At the rev-vdW-DF2 level, CH$_3$ adsorbed on the Ru(0001) surface with 1.3 preadsorbed Cp ligands per nm² (surface cell area 1.59 nm²) shows a net Bader charge on the adsorbate of -0.32 e, a work function change on adsorption of -0.17 eV and a highest harmonic wavenumber of the adsorbate of 2769 cm-1.

According to rev-vdW-DF2, CF3C(O)CC(CF3)O adsorbed on Ir(100) has a net Bader charge on the adsorbate of -1.21 e, a work function change on adsorption (one adsorbate per 1.86 nm²) of 0.14 eV and a highest harmonic wavenumber of the adsorbate of 1466 cm-1.

According to rev-vdW-DF2, NH3 adsorbed on Mo(110) precovered with 3.6 PF3 per nm² (1.12 nm² cell) has a net Bader charge on the adsorbate of 0.13 e, a work function change on adsorption of -0.27 eV and a highest harmonic wavenumber of the adsorbate of 3421 cm-1.